Calculated properties

1. ZnO (112̄0)/Ag₂ZnSnS₄ (001) junction: r2SCAN+rVV10 with HSE06 band edges valence-band edge of the film above that of the substrate -0.809 eV, conduction-band edge of the film above that of the substrate 0.387 eV
2. SrCdPF (P4/nmm, no. 129): r2SCAN+rVV10 formation energy per atom -2.04 eV/atom
3. MgO (100) on top of B₆As (101̄1): r2SCAN+rVV10 interfacial work of separation 0.431 J/m2, d_min (film–substrate) 2.74 Å, interfacial dipole -0.224 eV
4. Au (111) on top of TiO₂ (110) [P4₂/mnm]: r2SCAN+rVV10 (remark: this method failed a lab check: work of separation) interfacial work of separation 0.566 J/m2
5. Rh (100) on top of Ni₂Ge (001): r2SCAN+rVV10 interfacial work of separation 4.08 J/m2, d_min (film–substrate) 2.27 Å, work function difference (film minus the substrate) 0.399 eV
6. P42/mnm CrO2(100) on I4/mmm WSi2(101), fit 4: r2SCAN+rVV10 interfacial work of separation 3.17 J/m2, d_min (film–substrate) 1.63 Å, work function difference (film minus the substrate) 1.04 eV
7. In0.5625Al0.4375As/In0.0625Al0.9375As on In0.55Ga0.45As(001): HSE06+SOC conduction-band edge of the second layer above that of the first layer 0.241 eV, valence-band edge of the first layer above that of the second layer 0.119 eV, calculated band gap Eg of the first layer 1.29 eV, calculated band gap Eg of the second layer 1.65 eV
8. BL MgBr₂: r2SCAN+rVV10 work of adhesion 0.176 J/m2, interfacial shear stiffness 9.08 GPa/nm, interlayer gap between outermost atomic planes 3.28 Å